Simulation summary

aqueous conversion of [CrO2(C2O4)(H2O)2] (octahedral, singlet, ligand bound by 2 carboxyl O) to [CrO2(C2HO4)(OH)(H2O)] (octahedral, singlet, ligand bound by 2 carboxyl O, protonated at carboxyl O), balanced by liquid water; ligand, in any protonation state: oxalate by ωB97M-V/SMD//B3LYP-D4 with 12 explicit outer waters and a learned potential's vibrations (remark: not checked against measurements; unsure by about 10 kJ/mol; a species may have a lower form) -> Gibbs energy change under standard-state conditions at 25 °C 18.0 kJ mol⁻¹
aqueous conversion of [Sn(NH2OH)(OH)(H2O)2]⁺ (distorted seesaw, singlet, ligand bound by 1 O on N, protonated at amine N) to [Sn(NH2OH)(OH)(H2O)]⁺ (trigonal pyramidal, singlet, ligand bound by 1 O on N, protonated at amine N), balanced by liquid water; ligand, in any protonation state: hydroxylamine by LC-ωPBE-D3(BJ)/SMD//B3LYP-D4 with no outer waters (remark: not checked against measurements) -> Gibbs energy change under standard-state conditions at 25 °C -6.2 kJ mol⁻¹
the aqueous conversion of [Hf(C6H4O2)2(H2O)3] (distorted pentagonal bipyramidal, singlet, ligand bound by 4 phenolic O) to [Hf(C6H4O2)(C6H5O2)(OH)(H2O)3] (pentagonal bipyramidal, singlet, ligand bound by 3 phenolic O, protonated at phenolic O), balanced by liquid water; ligand, in any protonation state: catecholate by ωB97M-V/SMD//B3LYP-D4 with no outer waters (remark: not checked against measurements) -> Gibbs energy change under standard-state conditions at 25 °C 12.2 kJ mol⁻¹
aqueous conversion of [MoO2(C3H2O4)(C3H3O4)(OH)]²⁻ (distorted octahedral, singlet, ligand bound by 3 carboxyl O, protonated at carboxyl O) to [MoO2(C3H2O4)2]²⁻ (octahedral, singlet, ligand bound by 4 carboxyl O), balanced by liquid water; ligand, in any protonation state: malonate by r2SCAN-D4/SMD//B3LYP-D4 with no outer waters (remark: not checked against measurements) -> Gibbs energy change under standard-state conditions at 25 °C -1.8 kJ mol⁻¹
aqueous conversion of [B(C2H3O2)2(OH)(H2O)] (tetrahedral, singlet, ligand bound by 2 carboxyl O) to [B(C2H3O2)(C2H4O2)(OH)2] (tetrahedral, singlet, ligand bound by 2 carboxyl O, protonated at carboxyl O), balanced by liquid water; ligand, in any protonation state: acetate by r2SCAN-D4/SMD//B3LYP-D4 with no outer waters (remark: not checked against measurements) -> Gibbs energy change under standard-state conditions at 25 °C -6.8 kJ mol⁻¹
aqueous conversion of [WO2(C3H2O4)2]²⁻ (distorted octahedral, singlet, ligand bound by 4 carboxyl O) to [WO2(C3H2O4)(C3H3O4)(OH)]²⁻ (octahedral, singlet, ligand bound by 3 carboxyl O, protonated at carboxyl O), balanced by liquid water; ligand, in any protonation state: malonate by r2SCAN-D4/SMD//B3LYP-D4 with no outer waters (remark: not checked against measurements) -> Gibbs energy change under standard-state conditions at 25 °C 13.9 kJ mol⁻¹
the aqueous conversion of [Cu(C6H6NO6)(H2O)2]⁻ (octahedral, doublet, ligand bound by 1 amine N and 3 carboxyl O) to [Cu(C6H6NO6)(H2O)]⁻ (trigonal bipyramidal, doublet, ligand bound by 1 amine N and 3 carboxyl O), balanced by liquid water; ligand, in any protonation state: nitrilotriacetate by r2SCAN-D4/SMD//B3LYP-D4 with no outer waters (remark: not checked against measurements) -> Gibbs energy change under standard-state conditions at 25 °C -8.3 kJ mol⁻¹
aqueous conversion of [Bi(C4H3O6)(H2O)3] (roughly octahedral, singlet, ligand bound by 1 alcohol O and 2 carboxyl O, protonated at alcohol O) to [Bi(C4H3O6)(H2O)2] (square pyramidal, singlet, ligand bound by 1 alcohol O and 2 carboxyl O, protonated at alcohol O), balanced by liquid water; ligand, in any protonation state: L-tartrate by LC-ωPBE-D3(BJ)/SMD//B3LYP-D4 with no outer waters (remark: not checked against measurements) -> Gibbs energy change under standard-state conditions at 25 °C -7.3 kJ mol⁻¹
the aqueous conversion of [Ce(C2H3O3)(H2O)7]²⁺ (dodecahedral, doublet, ligand bound by 1 carboxyl O, protonated at alcohol O) to [Ce(C2H3O3)(H2O)8]²⁺ (tricapped trigonal prismatic, doublet, ligand bound by 1 carboxyl O, protonated at alcohol O), balanced by liquid water; ligand, in any protonation state: glycolate by ωB97M-V/SMD//B3LYP-D4 with 12 explicit outer waters and a learned potential's vibrations (remark: not checked against measurements; unsure by about 10 kJ/mol) -> Gibbs energy change under standard-state conditions at 25 °C 19.0 kJ mol⁻¹
aqueous conversion of [Co(C2H3N3)2(H2O)4]³⁺ (octahedral, singlet, ligand bound by 2 ring N, protonated at ring N ×2) to [Co(C2H3N3)(C2H4N3)(OH)(H2O)3]³⁺ (octahedral, quintet, ligand bound by 2 ring N, protonated at ring N ×3), balanced by liquid water; ligand, in any protonation state: 1,2,4-triazole by ωB97M-V/SMD//B3LYP-D4 with no outer waters (remark: not checked against measurements) -> Gibbs energy change under standard-state conditions at 25 °C 69.9 kJ mol⁻¹
aqueous conversion of [NbO(C3H2O4)(C3H3O4)(H2O)2] (distorted pentagonal bipyramidal, singlet, ligand bound by 4 carboxyl O, protonated at carboxyl O) to [NbO(C3H2O4)(C3H3O4)(H2O)] (octahedral, singlet, ligand bound by 4 carboxyl O, protonated at carboxyl O), balanced by liquid water; ligand, in any protonation state: malonate by PBE0-D3(BJ)/SMD//B3LYP-D4 with no outer waters (remark: not checked against measurements) -> Gibbs energy change under standard-state conditions at 25 °C -0.8 kJ mol⁻¹
aqueous conversion of [Te(H3SiO4)(OH)3] (seesaw, singlet, ligand bound by 1 O, protonated at O ×3) to [TeO(H3SiO4)(OH)] (trigonal pyramidal, singlet, ligand bound by 1 O, protonated at O ×3), balanced by liquid water; ligand, in any protonation state: silicate by r2SCAN-D4/SMD//B3LYP-D4 with no outer waters (remark: not checked against measurements) -> Gibbs energy change under standard-state conditions at 25 °C 7.6 kJ mol⁻¹
the aqueous conversion of [TeO(C2HO4)2(OH)3]⁻ (octahedral, singlet, ligand bound by 2 carboxyl O, protonated at carboxyl O ×2) to [Te(C2O4)2(OH)3]⁻ (octahedral, singlet, ligand bound by 3 carboxyl O), balanced by liquid water; ligand, in any protonation state: oxalate by r2SCAN-D4/SMD//B3LYP-D4 with no outer waters (remark: not checked against measurements) -> Gibbs energy change under standard-state conditions at 25 °C -3.4 kJ mol⁻¹
aqueous conversion of [VO(C4H4O6)(OH)(H2O)2] (distorted octahedral, singlet, ligand bound by 1 alcohol O and 1 carboxyl O, protonated at alcohol O and carboxyl O) to [VO(C4H4O6)(OH)(H2O)] (octahedral, singlet, ligand bound by 1 alcohol O, 1 alcohol OH and 1 carboxyl O, protonated at carboxyl O and coordinated alcohol O), balanced by liquid water; ligand, in any protonation state: L-tartrate by PBE0-D3(BJ)/SMD//B3LYP-D4 with no outer waters (remark: not checked against measurements) -> Gibbs energy change under standard-state conditions at 25 °C 3.7 kJ mol⁻¹
aqueous conversion of [Y(HSO4)(H2O)8]²⁺ (tricapped trigonal prismatic, singlet, ligand bound by 1 sulfuryl O, protonated at sulfuryl O) to [Y(HSO4)(H2O)7]²⁺ (dodecahedral, singlet, ligand bound by 1 sulfuryl O, protonated at sulfuryl O), balanced by liquid water; ligand, in any protonation state: sulfate by ωB97M-V/SMD//B3LYP-D4 with no outer waters (remark: not checked against measurements) -> Gibbs energy change under standard-state conditions at 25 °C -14.9 kJ mol⁻¹
aqueous conversion of [Pb(HPO4)(H2O)4] (roughly square pyramidal, singlet, ligand bound by 1 phosphoryl O, protonated at phosphoryl O) to [Pb(HPO4)(H2O)3] (pyramidal, with the ion at the apex, singlet, ligand bound by 1 phosphoryl O, protonated at phosphoryl O), balanced by liquid water; ligand, in any protonation state: phosphate by r2SCAN-D4/SMD//B3LYP-D4 with no outer waters (remark: not checked against measurements) -> Gibbs energy change under standard-state conditions at 25 °C -9.4 kJ mol⁻¹
the aqueous conversion of [Ce(O2)(H2O)7]²⁺ (distorted tricapped trigonal prismatic, singlet, ligand bound by 2 O) to [Ce(O2)(H2O)5]²⁺ (pentagonal bipyramidal, singlet, ligand bound by 2 O), balanced by liquid water; ligand, in any protonation state: peroxide by PBE0-D3(BJ)/SMD//B3LYP-D4 with no outer waters (remark: not checked against measurements) -> Gibbs energy change under standard-state conditions at 25 °C -1.2 kJ mol⁻¹
aqueous conversion of [Pb(HSO4)(H2O)5]⁺ (roughly octahedral, singlet, ligand bound by 1 sulfuryl O, protonated at sulfuryl O) to [Pb(HSO4)(H2O)4]⁺ (square pyramidal, singlet, ligand bound by 1 sulfuryl O, protonated at sulfuryl O), balanced by liquid water; ligand, in any protonation state: sulfate by r2SCAN-D4/SMD//B3LYP-D4 with no outer waters (remark: not checked against measurements) -> Gibbs energy change under standard-state conditions at 25 °C -11.4 kJ mol⁻¹
aqueous conversion of [MoO2(C6H4O2)2]²⁻ (distorted octahedral, singlet, ligand bound by 4 phenolic O) to [MoO2(C6H4O2)(C6H5O2)(OH)]²⁻ (octahedral, singlet, ligand bound by 3 phenolic O, protonated at phenolic O), balanced by liquid water; ligand, in any protonation state: catecholate by r2SCAN-D4/SMD//B3LYP-D4 with no outer waters (remark: not checked against measurements) -> Gibbs energy change under standard-state conditions at 25 °C 33.0 kJ mol⁻¹
the aqueous conversion of [Y(C6H4O2)(OH)(H2O)5] (dodecahedral, singlet, ligand bound by 2 phenolic O) to [Y(C6H4O2)(OH)(H2O)3] (octahedral, singlet, ligand bound by 2 phenolic O), balanced by liquid water; ligand, in any protonation state: catecholate by r2SCAN-D4/SMD//B3LYP-D4 with no outer waters (remark: not checked against measurements) -> Gibbs energy change under standard-state conditions at 25 °C 10.1 kJ mol⁻¹
the aqueous conversion of [Mn(C10H12N2O8)(H2O)]²⁻ (pentagonal bipyramidal, sextet, ligand bound by 2 amine N and 4 carboxyl O) to [Mn(C10H12N2O8)]²⁻ (octahedral, sextet, ligand bound by 2 amine N and 4 carboxyl O), balanced by liquid water; ligand, in any protonation state: ethylenediaminetetraacetate by r2SCAN-D4/SMD//B3LYP-D4 with no outer waters (remark: not checked against measurements) -> Gibbs energy change under standard-state conditions at 25 °C -1.2 kJ mol⁻¹
aqueous conversion of [Ce(C5H7O2)2(H2O)4]⁺ (square antiprismatic, doublet, ligand bound by 4 carbonyl O) to [Ce(C5H7O2)2(H2O)5]⁺ (capped square antiprismatic, doublet, ligand bound by 4 carbonyl O), balanced by liquid water; ligand, in any protonation state: acetylacetonate by ωB97M-V/SMD//B3LYP-D4 with 12 explicit outer waters and a learned potential's vibrations (remark: not checked against measurements; unsure by about 10 kJ/mol) -> Gibbs energy change under standard-state conditions at 25 °C 20.0 kJ mol⁻¹
aqueous conversion of [Sc(HSO4)(H2O)6]²⁺ (capped octahedral, singlet, ligand bound by 1 sulfuryl O, protonated at sulfuryl O) to [Sc(HSO4)(H2O)7]²⁺ (dodecahedral, singlet, ligand bound by 1 sulfuryl O, protonated at sulfuryl O), balanced by liquid water; ligand, in any protonation state: sulfate by PBE0-D3(BJ)/SMD//B3LYP-D4 with no outer waters (remark: not checked against measurements) -> Gibbs energy change under standard-state conditions at 25 °C 9.4 kJ mol⁻¹
the aqueous conversion of [Fe(C6H9N3O2)(OH)(H2O)3]²⁺ (octahedral, sextet, ligand bound by 1 carboxyl O and 1 ring N, protonated at amine N and ring N) to [Fe(C6H10N3O2)(OH)2(H2O)3]²⁺ (octahedral, sextet, ligand bound by 1 carboxyl O, protonated at amine N and ring N ×2), balanced by liquid water; ligand, in any protonation state: L-histidinate by PBE0-D3(BJ)/SMD//B3LYP-D4 with no outer waters (remark: not checked against measurements) -> Gibbs energy change under standard-state conditions at 25 °C 0.3 kJ mol⁻¹